Computed values

DFT (PBEsol) predicts that orthorhombic Mg1 S1 Se1 Zn1 in Pmm2, orthorhombic (+1.6% biaxial strain parallel to (010)) has a maximum first-shell bond length around selenium of 2.560 Å and a strain component in the direction normal to (010) of -1.299 %.

PET-OMat-S (machine-learned potential) gives HfTaNb2N4 in P4mm an arithmetic mean of the Voigt and Reuss shear moduli of 107.7 GPa, an E_Hill of 287.2 GPa, a C11 of 471.3 GPa, a C12 of 283.7 GPa, a C13 of 160.2 GPa and a C33 of 455.7 GPa.